First-principles data

Ru in P6<sub>3</sub>/mmc, #194, N atom adsorption on the (0001) surface, unreconstructed, with the B step (close-packed, with a triangular microfacet), on the vicinal (01-19) surface with terraces 10.5 Å wide on average, between A and B steps in turn, one N per 8.1 Å of step, with N at the step, in an hcp hollow, bonded to 1 Ru of the step's edge and 2 Ru of the terrace by PBEsol => height above the unrelaxed step edge 0.96 Å, offset from the unrelaxed step edge towards the lower terrace -1.54 Å, shortest N-Ru distance 1.89 Å
Cu in Fm-3m, solute Sn on the (111) surface, unreconstructed, with the A step (close-packed, with a square microfacet), on the vicinal (557) surface with terraces 12.4 Å wide, one Sn per 7.6 Å of step, with Sn attached to the step as an adatom by PBEsol => height above the unrelaxed step edge 0.13 Å, offset from the unrelaxed step edge towards the lower terrace 2.23 Å, shortest Sn-Cu distance 2.62 Å